Simulation summary

Crystal	Functional	Remark	Thermochemical threshold energy at 0 K [eV]
the gas-phase dissociative ionization e⁻ + LuOF → LuF⁺ + O + 2 e⁻	r2SCAN-D4//ωB97X-D3(BJ)	not checked against measurements	12.55
gas-phase dissociative electron attachment e⁻ + CoCp(CO)(PH3) → Co(CO)(PH3)⁻ + Cp	PBE0-D3(BJ)//ωB97X-D3(BJ)	not checked against measurements; the double hybrid and the other functionals disagree; a ground state's spin is unsure; a structure keeps a stray imaginary mode	3.04